Calculated properties

r²SCAN gives CaAg2As2 (No. 139) a calculated bandgap energy of 0.00 eV.
r²SCAN predicts that ZrZnCuIn (No. 216) has a resistivity ρ at 300 K of 28.1 μΩ cm.
HSE predicts that Na4BaP2 (No. 166) (constrained to the Na4RaP2 lattice) (remark: without LO-TO splitting) has a highest optical phonon frequency at Γ of 240 cm⁻¹.
GGA-PBEsol predicts that Co2Si3Ge (No. 224) (remark: doubtful) has a density of electronic states g(E) within roughly 0.4 eV on either side of the Fermi level of 0.351 states/eV per atom.
DFT-LDA gives GeSiC (No. 156) (at 3 GPa) a density of electronic states g(E) within roughly 0.2 eV on either side of the Fermi level of 0.181 states/eV per atom.
HSE12s predicts that Mg2YPd3 (P4/mmm) has a bulk modulus B0 of 90 GPa.
HSE predicts that BeZn2S3 (No. 156) (at 1 GPa) has a calculated minimum direct band gap of 4.022 eV.
r2SCAN+D3(BJ) gives hexagonal Sb2Te a lowest optical phonon frequency at Γ (imaginary shown as negative) of 24.17 cm⁻¹.
rSCAN predicts that HfTi3N4 (Pmmm) has a density of electronic states g(E) within roughly 0.2 eV on either side of the Fermi level of 0.386 states/eV per atom.
GGA-PBEsol predicts that BiCuO2 (No. 194) (remark: doubtful) has a static εr of 52.6.
PET-MAD-S 1.6+D3(BJ) (machine-learned potential) gives MgAs3P (Pc) a bulk modulus B0 of 51 GPa.
r²SCAN gives antiperovskite Gd3AlC a lowest optical phonon frequency at Γ (imaginary shown as negative) of 65.28 cm⁻¹.
HSE gives Tl2TeCl2Br4 (No. 87) a calculated minimum direct band gap of 3.170 eV and a hole effective mass (harmonic mean over directions) of 2.162 m_0.
HSE predicts that Li2Cd2PSb (No. 160) has an average electron effective mass of 0.07 m_0.
GGA-PBEsol predicts that kesterite-type Cu2ZnGeTe4 (+1% (110) biaxial strain) (remark: without LO-TO splitting) has a highest optical phonon frequency at Γ of 209 cm⁻¹.
PET-OMat-S (machine-learned potential) gives Mn2RhIn (No. 216) (remark: not the ground state) a bulk modulus B0 of 147 GPa.
HSE gives TiZrInGa (No. 99) (remark: doubtful: it includes the strain energy of another functional's geometry) an enthalpy of formation of -0.44 eV atom⁻¹.
DFT-LDA predicts that TiAg (No. 51) (+2.4% (010) biaxial strain) has a magnetic moment per atom of 0.00 Bohr magnetons per atom.
PET-OMat-S (machine-learned potential) predicts that RbHS (No. 11) has a mean atomic volume of 27.7 Å³ per atom.
MACE-MPA-0 (machine-learned potential) gives Sn2Ge3S2Se3 (No. 160) (under uniaxial strain of -1.5% in the [0001] direction) a mean atomic volume of 24.3 Å³ per atom.
GGA-PBEsol predicts that fluorite-type NiSi2 ((110) in-plane biaxial strain of +2.25%, no out-of-plane cell relaxation) has a lowest optical phonon frequency at Γ (imaginary shown as negative) of 274.1 cm⁻¹.
LDA (VWN)+SOC gives MgTi2Cr (P4/mmm) (on the lattice of MgTi2Mo) a density of electronic states g(E) within roughly 0.2 eV on either side of the Fermi level of 1.175 states/eV per atom and a Fermi velocity averaged over the Fermi surface of 2.029 10⁵ m/s.
PET-OMAD-S+D3(BJ) (machine-learned potential) predicts that ScBiAs2Se4Te2 (No. 8) has a mean atomic volume of 24.5 Å³ per atom.
GGA-PBEsol gives Cs2TeCl4Br2 (No. 139) a bulk modulus B0 of 11 GPa.
r²SCAN gives Ti3In2 (No. 166) (remark: doubtful) a magnetic moment per atom of 0.35 Bohr magnetons per atom.
GGA-PBEsol gives SrCaSi4 (No. 164) a density of electronic states g(E) within roughly 0.2 eV on either side of the Fermi level of 0.219 states/eV per atom, a direction-averaged Drude plasma frequency of 3.386 eV, an intraband plasma energy for polarisation parallel to the basal plane of 3.691 eV, a (ρλ)_avg over directions of 30.25 10⁻¹⁶ Ω m², a ρ0λ within the basal plane of 25.83 10⁻¹⁶ Ω m² and a product of resistivity and electron mean free path along the c direction of 46.00 10⁻¹⁶ Ω m².
HSE predicts that L12 TiPd3 (Pm-3m) (+1.5% biaxial strain in the (111) plane, other dimensions held) has a Fermi velocity averaged over the Fermi surface of 3.020 10⁵ m/s, a total energy per atom referenced to zero strain of 9.286 meV/atom and an average in-plane stress (tensile positive) of 6.446 GPa.
PBEsol+DMFT predicts that L12 Ni3Sn (Pm-3m) has a max. long-lived d moment (PM state) of 0.091 μ_B, a max. instantaneous d moment of 0.985 μ_B and a quasiparticle mass renormalization of 1.608.
r2SCAN+D3(BJ) predicts that Ga2Al2Te5Se (No. 8) has a lattice constant a of 21.06 Å, a lattice constant b of 4.049 Å, a lattice constant c of 6.591 Å, a volumetric mass density of 5.380 g/cm^3, an average nearest-neighbor distance of 2.570 Å and a β (conventional cell) of 90.83 deg.
GGA-PBEsol gives Ta5NbC4 (No. 83) a mean atomic volume of 11.8 Å³ per atom.
SevenNet-0 (machine-learned potential) predicts that Ti2PtNiCu2Al2 (P-4m2) (remark: without LO-TO splitting) has a highest optical phonon frequency at Γ of 274 cm⁻¹.
GGA-PBEsol gives InGa5P3As3 (No. 156) (remark: without LO-TO splitting) a highest optical phonon frequency at Γ of 362 cm⁻¹.